Simulation summary

Formula; Space group; System; Theory; Remark; Result
C; Fd-3m; interstitial Mn, with the pure elements as reservoirs; r2SCAN with HSE06 band edges; "a lower state may be missing; not checked against measurements"; "formation energy for EF in the middle of the band gap 14.96 eV; stable charge state q at midgap EF 0.00 e"
β-trisilicon tetranitride; -; argon at an interstitial site (Arᵢ), μi = μi(pure element) for every species; r2SCAN with HSE06 band edges; "a lower state may be missing; not checked against measurements"; "formation energy for EF in the middle of the band gap 3.50 eV; stable charge state q at midgap EF 0.00 e"
α-quartz germanium(IV) oxide; P3₁21, trigonal; substitutional molybdenum impurity at the germanium site (Mo_Ge), μi = μi(pure element) for every species; HSE06; "a hybrid suits this metal reservoir poorly; not checked against measurements"; "formation energy for EF in the middle of the band gap 0.04 eV; stable charge state q at midgap EF 1 e; charge-state +2 formation energy (EF at the VB maximum) -5.59 eV; charge-state +1 formation energy (EF at the VB maximum) -2.89 eV; charge-state 0 formation energy (EF at the VB maximum) 1.08 eV"
B-Ta2O5; C2/c; interstitial Zn, with the pure elements as reservoirs; HSE06; "a lower state may be missing; not checked against measurements"; "formation energy for EF in the middle of the band gap -1.68 eV; stable charge state q at midgap EF 2 e; charge-state +2 formation energy (EF at the VB maximum) -6.44 eV"
zinc-blende GeSi; -; substitutional yttrium impurity at the germanium site (Y_Ge), μi = μi(pure element) for every species; r2SCAN with HSE06 band edges; "not converged with the cell's size; not checked against measurements"; "formation energy for EF in the middle of the band gap 2.13 eV; stable charge state q at midgap EF -1 e"
4H-SiC; P63mc; interstitial Pd, with the pure elements as reservoirs; HSE06; "a lower state may be missing; a hybrid suits this metal reservoir poorly; not checked against measurements"; "formation energy for EF in the middle of the band gap 7.28 eV; stable charge state q at midgap EF 0.00 e; charge-state +2 formation energy (EF at the VB maximum) 6.18 eV; charge-state +1 formation energy (EF at the VB maximum) 6.37 eV; charge-state 0 formation energy (EF at the VB maximum) 7.28 eV"
As₂Se₃ (diarsenic triselenide); C2/m, monoclinic; silicon at an interstitial site (Siᵢ), μi = μi(pure element) for every species; HSE06; "a lower state may be missing; not checked against measurements"; "formation energy for EF in the middle of the band gap 0.30 eV; stable charge state q at midgap EF 2 e; charge-state +4 formation energy (EF at the VB maximum) -0.90 eV; charge-state +2 formation energy (EF at the VB maximum) -0.72 eV; charge-state 0 formation energy (EF at the VB maximum) 0.84 eV"
ZnInGaO4; R3m; Ta on In's site, with the pure elements as reservoirs; rev-vdW-DF2 with HSE06 band edges; not checked against measurements; "formation energy for EF in the middle of the band gap -4.97 eV; stable charge state q at midgap EF 2 e"